Calculated properties

HSE06 predicts that a Ca-on-La substitution in La2Ir4GaSi3 (space group C222, #21) (1-in-6 replacement) has a substitution energy of 0.8 eV.
PBEsol gives a (10-10) thin film of Ba2TiMnSe6 (approximately 12 Å thick, with S on the outermost Se sites) a mean distance to the nearest neighbour of 2.568 Å, a height between the outermost atoms of 9.800 Å and a distance from a replaced site to the nearest atom of the rest of the film of 2.308 Å.
PBEsol gives Nb2W2Mo (space group Fmm2) a bulk modulus of 251 GPa.
PBEsol predicts that SrCaAuZn (space group Amm2, #38) (remark: without LO-TO splitting) has a highest zone-center phonon of 167 cm-1.
r2SCAN gives Hg8MgCdSe8Te2 (space group C2) a mean distance from Cd to its 4 nearest neighbours of 2.744 Å and a mean distance from Mg to its 4 nearest neighbours of 2.681 Å.
SevenNet-l3i5 (machine-learned potential) predicts that Co3GaAl2In (space group C2/m, #12) has a transverse speed of sound in a polycrystal of 2.845 km/s and an elastic Debye temperature of 392.1 K.
PET-OMAD-S (machine-learned potential) gives a neutral Bi vacancy defect (site 1 of 3) in La2RhBi4 (space group P-4m2, #115) (28-atom host supercell, chemical potentials taken from the elemental phases) a formation energy of 0.7 eV.
r2SCAN gives a neutral Pt vacancy defect (site 4 of 4) in Ta2Pt9Ni (space group P4/mmm, #123) (calculated in a cell of 24 atoms) a density of states within about 0.4 eV of the Fermi level of 0.446 states/eV per atom, a spin polarisation near the Fermi level of -31.04 %, a net spin moment of the cell of 3.117 μB and a largest spin moment on one atom of 1.208 μB.
HSE06 predicts that a freestanding sheet of Sn2Te3 (space group Pnma, #62) (1-layer-thick film) has an electron affinity of 4.8 eV.
HSE06 gives a Bi-on-Pt substitution in L12 TiPt3 (space group Pm-3m, #221) (1-in-24 replacement) a density of states within about 0.4 eV of the Fermi level of 0.583 states/eV per atom.
r2SCAN predicts that a (110)-oriented surface of MgCd2Te3 (space group Cmc21, #36) (9.0 Å slab) has a surface energy of 0.3 J/m2.
optB88-vdW predicts that a neutral Ti vacancy (site 1 of 2) in TaTi2Sn2Se10 (space group P3m1) (45-atom cell) has a density of states within about 0.4 eV of the Fermi level of 0.289 states/eV per atom.
PBEsol predicts that a neutral Al-on-Mn antisite in TiMnAl2 (space group P4/mmm) (32-atom cell) has a density of states within about 0.4 eV of the Fermi level of 0.745 states/eV per atom, a spin polarisation near the Fermi level of -22.48 %, a net spin moment of the cell of 16.17 μB and a largest spin moment on one atom of 2.336 μB.
r2SCAN+D3(BJ) gives a freestanding sheet of Pt3Sn2SeS9 (space group Cm, #8) (1-layer-thick film) a cleavage energy of 0.3 J/m2.
BLYP gives a neutral As interstitial in Ca8As5Se (space group I-4) (28-atom cell) a density of states within about 0.4 eV of the Fermi level of 0.248 states/eV per atom.
HSE06 gives a Zn-on-Cu substitution in SrLaCuTe3 (space group Cmcm, #63) (1-in-6 replacement) (remark: doubtful: it includes the strain energy of another functional's geometry) a substitution energy of 0.7 eV.
TM predicts that the (100) surface of TlSe-type InGaTe2 (space group I4/mcm) (12.4 Å film) has an electron affinity of 4.8 eV.
PBEsol predicts that Co5RuGe2Si (space group Amm2, #38) has a volume of 12 Å³/atom.
r2SCANh gives Cs2KRbTe2Se4 (space group Cm, #8) (remark: doubtful: it includes the strain energy of another functional's geometry) an energy of mixing from Cs2KRbTe6 and Cs2KRbSe6 in the Cm structure of -53.03 meV/atom.
HSE06 predicts that Al substituting for Si in Ti4Si2CN (space group P-3m1) (1 in 8) has a density of states within about 0.4 eV of the Fermi level of 0.319 states/eV per atom.
MACE-MPA-0 (machine-learned potential) predicts that CaAu2Al (space group R-3m, #166) has a lowest optical phonon at the zone centre (negative if imaginary) of 76.11 cm⁻¹.
MACE-MPA-0 (machine-learned potential) predicts that LaAuZn2 (space group Cmcm, #63) has a shear modulus (Hill average) of 24.66 GPa, a Young's modulus (Hill average) of 65.68 GPa, a Poisson's ratio (Hill average) of 0.332, a longitudinal speed of sound in a polycrystal of 3.281 km/s, a transverse speed of sound in a polycrystal of 1.646 km/s and an elastic Debye temperature of 198.3 K.
GAM predicts that Li2Cd2Ti (space group P4/m) (remark: doubtful) has a formation energy of 0.1 eV/atom.
HSE12s gives the (110) surface of AgSn (space group I4/m) (15.0 Å film) a density of states within about 0.2 eV of the Fermi level of 0.346 states/eV per atom.